Simulation summary

We ran DFT-PBEsol on BC2N [P2221, orthorhombic] (+1% [001] uniaxial strain) and found that its wavenumber of the lowest-lying optical phonon at the Brillouin zone centre (negative if imaginary) is 684.8 cm⁻¹ and its one-third of the trace of the high-frequency dielectric tensor is 5.682.
We ran Tersoff (force field) on GeSi5 [P3m1, trigonal] and found that its wavenumber of the lowest-lying optical phonon at the Brillouin zone centre (negative if imaginary) is 63.93 cm⁻¹.
We ran SevenNet-0+D3(BJ) (machine-learned potential) on ordered AuCl0.5Br0.5 [I41md, tetragonal] and found that its wavenumber of the lowest-lying optical phonon at the Brillouin zone centre (negative if imaginary) is 27.59 cm⁻¹.
When Sc2Hf3C4B [R3m, rhombohedral] is calculated with MACE-MPA-0 (machine-learned potential), the wavenumber of the lowest-lying optical phonon at the Brillouin zone centre (negative if imaginary) is 66.64 cm⁻¹.
When NbSiC2 [P-4m2, tetragonal] is calculated with DFT-PBE, the wavenumber of the lowest-lying optical phonon at the Brillouin zone centre (negative if imaginary) is 196.1 cm⁻¹.
We ran GFN1-xTB (tight binding) on zinc-blende aluminum monophosphide (-1.5% [110] uniaxial strain) and found that its wavenumber of the lowest-lying optical phonon at the Brillouin zone centre (negative if imaginary) is 369.8 cm⁻¹.
We ran MACE-MPA-0 (machine-learned potential) on NaEuGa6 [P4/mmm, tetragonal] and found that its wavenumber of the lowest-lying optical phonon at the Brillouin zone centre (negative if imaginary) is -27.27 cm⁻¹.
We ran DFT-PBE on ordered ScIn0.5Ga0.5O3 [P-3m1, trigonal] and found that its wavenumber of the lowest-lying optical phonon at the Brillouin zone centre (negative if imaginary) is 61.71 cm⁻¹.
When CaReH9 [P63/mmc] is calculated with DFT-PBE, the wavenumber of the lowest-lying optical phonon at the Brillouin zone centre (negative if imaginary) is -169.8 cm⁻¹ and the one-third of the trace of the high-frequency dielectric tensor is 4.317.
When ordered In0.75Al0.25S [I-42m, tetragonal] is calculated with PET-OMat-S (machine-learned potential), the wavenumber of the lowest-lying optical phonon at the Brillouin zone centre (negative if imaginary) is -47.17 cm⁻¹.
When Cd3SbAs [Cmme, orthorhombic] is calculated with PET-MAD-S 1.6 (machine-learned potential), the wavenumber of the lowest-lying optical phonon at the Brillouin zone centre (negative if imaginary) is -47.45 cm⁻¹.
When WC-type vanadium(IV) carbide ((0001) plane strained biaxially by -2%) is calculated with WC, the wavenumber of the lowest-lying optical phonon at the Brillouin zone centre (negative if imaginary) is 510.3 cm⁻¹.